Calculated properties

[r2SCAN with HSE06 band edges] Sr on top of α-Ga2O3 (0001) (remark: this method failed its lab check): Schottky barrier Φn = -0.17 eV, Schottky barrier Φp = 4.80 eV
[r2SCAN with HSE06 band edges] FeGe on top of AlN (000-1) (remark: this method failed its lab check): Schottky barrier Φn = 1.75 eV, Schottky barrier Φp = 3.86 eV
[r2SCAN] ScP on 6H-SiC(0001): interfacial energy σ = 1.94 J/m^2
[r2SCAN+rVV10 with HSE06 band edges] CaF2 (110) (fluorite type)/Ir (001) interface: Schottky barrier Φn = 4.63 eV
[r2SCAN with HSE06 band edges] Ti4P3 on top of AlN (10-10) (remark: this method failed its lab check): Schottky barrier Φn = 2.31 eV, Schottky barrier Φp = 3.30 eV
[r2SCAN+rVV10] ferroelectric orthorhombic HfO2 (210) deposited on Al (111) (remark: this method missed its lab check): out-of-plane high-frequency dielectric constant of the film = 4.70
[r2SCAN with HSE06 band edges] Lu on top of AlP (001) (remark: this method failed a lab check: a barrier's change between two contacts on one III–V crystal; this method failed a lab check: a barrier's change between two nitrides or other such compounds on Si or Ge): Schottky barrier Φn = 0.41 eV, Schottky barrier Φp = 1.85 eV
[HSE06 + SOC] In0.25Al0.75As/In0.0625Al0.9375As0.4375Sb0.5625 on InP(110): CBO (In0.0625Al0.9375As0.4375Sb0.5625 − In0.25Al0.75As) = 0.074 eV, VBO (In0.25Al0.75As − In0.0625Al0.9375As0.4375Sb0.5625) = -0.442 eV, calculated energy gap of In0.25Al0.75As = 1.713 eV, calculated energy gap of In0.0625Al0.9375As0.4375Sb0.5625 = 1.344 eV